{"compound": "tetragonal Sr10RhRu4O20", "space_group": "#87", "method": "DFT (r2SCAN)", "average QTAIM charge of Sr [e]": 1.60, "average QTAIM charge of Rh [e]": 1.45, "average QTAIM charge of Ru [e]": 1.88, "average QTAIM charge of O [e]": -1.25}
{"compound": "tetragonal Co2MoSi", "space_group": "#123", "method": "DFT (r2SCAN)", "minimum cobalt–silicon bond distance d_min [angstrom]": 2.32, "minimum cobalt–molybdenum bond distance d_min [angstrom]": 2.66}
{"compound": "monoclinic Sr2CeNpN4", "space_group": "#10", "method": "DFT (r2SCAN)", "Np 5f orbital occupancy per atom": 3.8, "Np 5f-band center vs. VBM (occupied states) [eV]": -1.00, "N 2p orbital occupancy per atom": 4.2, "N 2p-band center vs. VBM (occupied states) [eV]": -2.45}
{"compound": "rhombohedral Sc2MgPt4Ga", "space_group": "#166", "method": "DFT (r2SCAN)", "interband ε_2 at 0.5 eV": 104, "interband ε_2 at 0.75 eV": 81, "interband ε_2 at 1 eV": 31, "interband ε_2 at 1.25 eV": 12, "interband ε_2 at 1.5 eV": 8.3, "interband ε_2 at 2 eV": 4.5}
{"compound": "tetragonal Ti2MnIr2AgAl2", "space_group": "#115", "method": "DFT (r2SCAN)", "DOS at the Fermi level (SOC included) [per eV per atom]": 0.28}
{"compound": "rhombohedral TiTeS", "space_group": "#166", "method": "r2SCAN+rVV10", "bulk modulus [GPa]": 32}
{"compound": "orthorhombic Ta12Sn3Bi", "space_group": "#47", "method": "DFT (r2SCAN)", "reflectance at a wavelength of 450 nm [%]": 51, "reflectance at a wavelength of 550 nm [%]": 55, "reflectance at a wavelength of 633 nm [%]": 56, "reflectance at a wavelength of 650 nm [%]": 56}
{"compound": "monoclinic MgV2O4", "space_group": "#8", "measured": "MgV2O4 (spinel, Fd-3m): density = 4.246 g/cm³ (X-ray density)", "method": "r2SCAN+U", "E_above_hull [meV atom⁻¹]": 38, "calculated density [g cm⁻³]": 4.23}
{"compound": "Ni2PdCu9", "space_group": "P4/mmm", "method": "DFT (r2SCAN)", "DOS at the Fermi level [per eV per atom]": 0.44}
{"compound": "tetragonal Ca2Ir3ZnGe4", "space_group": "#115", "method": "DFT (r2SCAN)", "Zn quadrupolar coupling magnitude [MHz]": 6.58, "frequency of the uppermost Zn NQR line [MHz]": 1.97}
{"compound": "rhombohedral Y2H4S", "space_group": "#166", "method": "DFT (r2SCAN)", "shear modulus [GPa]": 65.4, "Young's modulus (Y) [GPa]": 158, "Poisson's ratio (μ)": 0.21, "calculated density [g cm⁻³]": 4.26, "bulk modulus of elasticity [GPa]": 91.0, "universal anisotropy index A^U": 0.33}
{"compound": "Sc3IrAl3Ge2", "space_group": "P-62m", "method": "DFT (r2SCAN)", "DOS at the Fermi level (SOC included) [per eV per atom]": 0.28}
{"compound": "monoclinic Li2MnBr5", "space_group": "#8", "method": "r2SCAN+U+rVV10", "volume [Å3/atom]": 26.5}
{"compound": "hexagonal SrRh6B4", "space_group": "#191", "method": "DFT (r2SCAN)", "optical absorption per unit volume of a small spherical particle in water between 400 and 700 nm [μm²/μm³]": 22, "optical absorption per unit volume of a small spherical particle in water between 700 and 1350 nm [μm²/μm³]": 6.0}
{"compound": "hexagonal barium dihydride", "method": "DFT (r2SCAN)", "Pugh ratio (K/G)": 1.61, "longitudinal sound velocity [km/s]": 3.69, "transverse sound velocity [km/s]": 2.15, "mean sound speed [km/s]": 2.38, "Debye temperature [K]": 276, "amorphous limit of the lattice thermal conductivity [W/(m·K)]": 0.67}
{"compound": "Ba2Pd5Ag5", "space_group": "Pmmm", "method": "DFT (r2SCAN)", "elastic constant C11 [GPa]": 179, "elastic constant C12 [GPa]": 65.0, "elastic constant C13 [GPa]": 58.2, "elastic constant C22 [GPa]": 128, "elastic constant C23 [GPa]": 59.2, "elastic constant C33 [GPa]": 131}